DFT results

formula; space group; system; functional; remark; result
LiIr2AgO6; R3; neutral antisite Ag on the Li sublattice, 40-atom supercell, referenced to the pure elements; DFT-LDA; doubtful: it includes the strain energy of another functional's geometry; defect formation energy 3.74 eV
La3Ta2N6; I4/mmm; -; HISS; -; density of states within about 0.4 eV of the Fermi level 0.139 states/eV per atom
GeSe2; Fdd2; Sc substituting for Ge (site 1 of 2), 1 in 12; DFT-LDA; doubtful; "net spin moment of the cell 0.187 μB; largest spin moment on one atom 0.021 μB"
V8Au2AlSiB4; Imm2; -; r2SCAN meta-GGA; -; volume 12.4 Å³/atom
YSc3Cu4; P4/mmm; -; BEEF-vdW; -; density of states within about 0.4 eV of the Fermi level 0.865 states/eV per atom
MnS2O6F2; P-3; -; rVV10; without LO-TO splitting; top optical phonon 1154 cm-1
LaCu2P2(100) surface; I4/mmm; 5.8 Å thin film; HSE06 hybrid DFT; -; theoretical band gap 0.00 eV
Zr2VC(11-20) surface; P63/mmc; 8.0 Å thin film; DFT (PBEsol); doubtful: the cells may differ in a second way, such as a distortion that only some of them made, so their differences needn't come from the stated change; largest spin moment on one atom 0.000 μB